First-principles data

According to transition-state theory on HSE06-D3(BJ)//r²SCAN+rVV10, the reaction [CH3O3S]* + HfCp(NMe2)3 → NMe2* + [CH3O3S]Hf(C5H5)(NMe2)2* (HfCp(NMe2)3 = (cyclopentadienyl)tris(dimethylamido)hafnium) at a full inhibitor layer of methanesulfonic acid (bound by MeSO3H + OH* → CH3SO3* + H2O; 4.2 per nm²), less one molecule per cell, on a-HfO₂ slab with 6.7 surface OH per nm² (lateral cell area 1.19 nm², under 10 Pa of gas) (remark: not checked against measurements; from a constrained structure, not a true saddle; one patch of a glass that a learned potential made; the reference layer relaxed to a lower form; with estimated vibrations) has a log10 of the rate constant of the reaction from the adsorbed state in s⁻¹ (250 °C) of -9.2.

At the transition-state theory on HSE06-D3(BJ)//r²SCAN+rVV10 level, the reaction [C5H7O2]* + HfCp(NMe2)3 → NMe2* + [C5H7O2]Hf(C5H5)(NMe2)2 (HfCp(NMe2)3 = (cyclopentadienyl)tris(dimethylamido)hafnium) at a full inhibitor layer of acetylacetone (enol) (bound by Hacac + NH2* → C5H7O2* + NH3; 3.4 per nm²), less one molecule per cell, on a-Si₃N₄ with 4.3 NH₂/nm² and 4.3 NH/nm² (lateral cell area 1.16 nm², under 10 Pa of gas) (remark: not checked against measurements; from a constrained structure, not a true saddle; its edge-sharing tetrahedra may be unusually reactive; one patch of a glass that a learned potential made; the slab has a lower form; with estimated vibrations) shows a log10 of the rate constant of the reaction from the adsorbed state in s⁻¹ (250 °C) of -32.8.

At the transition-state theory on HSE06-D3(BJ)//r²SCAN+rVV10 level, the reaction Mo(cht)(CO)3 → Mo(cht)(CO)2* + CO (Mo(cht)(CO)3 = tricarbonyl(cycloheptatriene)molybdenum) at a full inhibitor layer of bis(dimethylamino)dimethylsilane (bound by SiMe2(NMe2)2 + H* → SiC4H12N* + C2H7N; 2.1 per nm²) on amorphous SiO2 with 4.1 OH per nm² (1.45 nm² cell, gas at 10 Pa) (remark: not checked against measurements; an unconfirmed saddle; one patch of a glass that a learned potential made; other bonds change too; the slab has a lower form; with estimated vibrations) shows a log10 of the rate constant of the reaction from the adsorbed state in s⁻¹ (250 °C) of -10.2.